Computed values

At the GGA-PBE level, ZnBeS2 (space group P3m1, trigonal) (biaxial ε∥ = -1.5%, (0001) plane) shows a V/N of 16.9 Å³/atom.

At the GGA-PBEsol level, SnSi3C4 (space group P-43m, cubic) shows an empirical Vickers hardness estimate of 22.30 GPa, a polycrystalline longitudinal sound velocity of 9.344 km/s, a shear sound speed (polycrystalline) of 5.726 km/s and a θD^el of 832.1 K.